DFT results

Cd2Co3O5 in I-4m2 by PET-OMat-S (machine-learned potential) -> softest optical mode frequency at q = 0 (negative if unstable) 49.30 1/cm
Pb2TiSnO6 in P4/mmm by DFT (PBEsol) -> softest optical mode frequency at q = 0 (negative if unstable) -175.7 1/cm
Ge2Si in I-4m2, +2% biaxial strain in the (110) plane by rev-vdW-DF2 -> softest optical mode frequency at q = 0 (negative if unstable) 78.97 1/cm
Hf2S3Se, sheet by PET-OMat-S+D3(BJ) (machine-learned potential) -> softest optical mode frequency at q = 0 (negative if unstable) 48.11 1/cm
W3NbS8 in P-6m2 by GFN1-xTB (tight binding) -> softest optical mode frequency at q = 0 (negative if unstable) 12.90 1/cm
In3Al3As2Sb4 in Cm by SevenNet-0 (machine-learned potential) -> softest optical mode frequency at q = 0 (negative if unstable) 36.86 1/cm
Ge3Si in R3m, -1% biaxial strain in the (10-10) plane by GFN1-xTB (tight binding) -> softest optical mode frequency at q = 0 (negative if unstable) 54.81 1/cm
BiSbSe2Te in R3m by PBEsol+D3 -> softest optical mode frequency at q = 0 (negative if unstable) 59.05 1/cm
rock-salt InAs in Fm-3m, -0.8% biaxial strain in the (111) plane by DFT (LDA) -> softest optical mode frequency at q = 0 (negative if unstable) 129.6 1/cm
ordered Zn0.5Hg0.5S in P3m1 by PET-OMat-S (machine-learned potential) -> softest optical mode frequency at q = 0 (negative if unstable) 44.19 1/cm
ordered Hg0.5Zn0.5Se0.5Te0.5 in R3m by DFT (PBEsol) -> softest optical mode frequency at q = 0 (negative if unstable) 20.14 1/cm
sulvanite Cu3NbS4 in P-43m, +2% uniaxial strain along [001] by AM05+U -> softest optical mode frequency at q = 0 (negative if unstable) 91.26 1/cm
CaNi2P2 in I4/mmm by DFT (PBEsol) -> softest optical mode frequency at q = 0 (negative if unstable) 139.0 1/cm
MoNb7N8 in Pmmm by PET-OMAD-S (machine-learned potential) -> softest optical mode frequency at q = 0 (negative if unstable) -314.6 1/cm
CaCdSn2 in Amm2 by PET-MAD-S 1.6 (machine-learned potential) -> softest optical mode frequency at q = 0 (negative if unstable) 14.83 1/cm
Pd4GeSi in Pmmn by MACE-MPA-0 (machine-learned potential) -> softest optical mode frequency at q = 0 (negative if unstable) -94.14 1/cm
monoclinic In2Ge2O7, +1% uniaxial strain along [001] by r2SCAN+rVV10 -> softest optical mode frequency at q = 0 (negative if unstable) -35.95 1/cm
ordered GaTe0.25Se0.75 in P3m1, -1.2% uniaxial strain along [11-20] by PBE+D3(BJ) -> softest optical mode frequency at q = 0 (negative if unstable) 18.58 1/cm
YCd3 in Fm-3m, at 4 GPa by DFT (PBEsol) -> softest optical mode frequency at q = 0 (negative if unstable) 112.7 1/cm
rock-salt MgSe, +1.5% uniaxial strain along [110], other dimensions held by DFT (r2SCAN) -> softest optical mode frequency at q = 0 (negative if unstable) 167.8 1/cm, ε∞ (isotropic average) 5.761, long-wavelength index of refraction (isotropic average) 2.400; vs experiment: unstrained MgSe (halite type, Fm-3m): refractive index = 2.48 (at 589 nm); unstrained MgSe (rock salt, Fm-3m): electronic permittivity = 5.9
hcp Mg in P63/mmc, -3.6% biaxial strain in the (11-20) plane by rSCAN -> softest optical mode frequency at q = 0 (negative if unstable) 130.1 1/cm
KLaMoO4 in I4mm by MACE-MPA-0 (machine-learned potential) -> softest optical mode frequency at q = 0 (negative if unstable) -68.53 1/cm
Rb2Ca2AsSb in P4mm by DFT (LDA) -> softest optical mode frequency at q = 0 (negative if unstable) 43.01 1/cm
Cu3Au-type PaIr3 by optB86b-vdW -> softest optical mode frequency at q = 0 (negative if unstable) 127.2 1/cm